Crystal	Symmetry	Case	Theory	Remark	Surface energy [J/m²]	measured
AuCoGeSi	#31	(100) surface, thickness t = 7.1 Å	RPBE	doubtful: it includes the strain energy of another functional's geometry	0.96	-
ordered Ga0.5Al0.5P	#156	(11-20) surface, thickness t = 9.6 Å	DFT (PBEsol)	-	0.84	-
Hf2P2S	#164	(10-11) surface, thickness t = 9.3 Å	WC	doubtful: it includes the strain energy of another functional's geometry	1.02	-
Ga2PAs	C2/m	(001) surface, 6.7 Å film	DFT-LDA	doubtful: it includes the strain energy of another functional's geometry	0.81	-
Ag2S	#63	(100) surface, thickness t = 9.2 Å	SevenNet-0 (machine-learned potential)	-	0.14	-
ordered ZnSe0.8Te0.2	#160	(11-20) surface, thickness t = 4.0 Å	SCAN	doubtful: it includes the strain energy of another functional's geometry	0.30	-
WCoP	#62	(100) surface, thickness t = 5.8 Å	PET-OMAD-S (machine-learned potential)	-	3.03	-
PdNiAlBi	Pmn21	(110) surface, 10.5 Å film	DFT (PBE)	-	0.81	-
NbW	Cmmm	(010) surface, 9.0 Å film	DFT-LDA	-	3.01	-
TiNbAl6	C2/m	(010) surface, 7.7 Å film	r2SCAN meta-GGA	doubtful: it includes the strain energy of another functional's geometry	2.07	-
NbTaN	#156	(11-20) surface, thickness t = 7.7 Å	SevenNet-0 (machine-learned potential)	-	2.13	-
alpha-quartz GeO2	P3121	(0001) surface, 5.7 Å film	PET-OMat-S (machine-learned potential)	-	1.54	-
BiNaF6	#225	(001) surface, thickness t = 13.0 Å	SevenNet-0 (machine-learned potential)	-	0.04	-
GaAs	-	(110) surface, thickness t = 4.1 Å	DFT (PBEsol)	doubtful: it includes the strain energy of another functional's geometry	0.58	surface energy = 0.86 J/m² (zinc-blende, (110) face)
Pb2SSe	R-3m	(10-10) surface, 3.7 Å film	PET-OMAD-S (machine-learned potential)	-	0.48	-
rammelsbergite (NiAs2)	#58	(010) surface, thickness t = 11.5 Å	DFT (PBEsol)	-	1.19	-
NiSbS	#198	(001) surface, thickness t = 8.8 Å	DFT-LDA	doubtful: it includes the strain energy of another functional's geometry	0.84	-
NiFeP4	#10	(110) surface, thickness t = 10.0 Å	PET-OMat-S (machine-learned potential)	-	0.83	-
IrNi2Cu	Pmmm	(110) surface, 6.3 Å film	PET-OMat-S (machine-learned potential)	-	1.91	-
Ga	Cmce	(010) surface, 3.8 Å film	PET-OMat-S (machine-learned potential)	-	0.55	Ga (Cmce): mean surface energy = 0.77 J/m² (293 K)
inverse Heusler Mn2RuSi	F-43m	(110) surface, 8.1 Å film	MACE-MPA-0 (machine-learned potential)	-	2.04	-
MgSiO3	#12	(001) surface, thickness t = 22.2 Å	r2SCAN meta-GGA	-	1.70	-
Fe2BaS3	#63	(110) surface, thickness t = 6.8 Å	r2SCAN meta-GGA	doubtful: it includes the strain energy of another functional's geometry	0.42	-
SnOsS	#31	(100) surface, thickness t = 7.6 Å	DFT (PBE)	doubtful: it includes the strain energy of another functional's geometry	1.28	-
delta′-Ti2N	-	(110) surface, thickness t = 7.3 Å	SevenNet-l3i5 (machine-learned potential)	-	2.01	-
GaAlLu2B8	#38	(010) surface, thickness t = 4.6 Å	DFT (PBEsol)	-	2.87	-
InAgAu3	#156	(11-20) surface, thickness t = 6.9 Å	PET-OMAD-S (machine-learned potential)	-	0.88	-
Co4Fe	#12	(100) surface, thickness t = 7.1 Å	SevenNet-0 (machine-learned potential)	-	2.23	-
Sc2YN3	#139	(110) surface, thickness t = 9.3 Å	RPBE	doubtful: it includes the strain energy of another functional's geometry	0.83	-
RuSrO3	#62	(100) surface, thickness t = 11.0 Å	MACE-MPA-0 (machine-learned potential)	-	1.12	-
w-BN	#186	(11-20) surface, thickness t = 8.9 Å	PET-OMat-S (machine-learned potential)	-	2.27	-
LaTiGe2	Cmcm	(001) surface, 6.2 Å film	PET-OMat-S (machine-learned potential)	-	1.17	-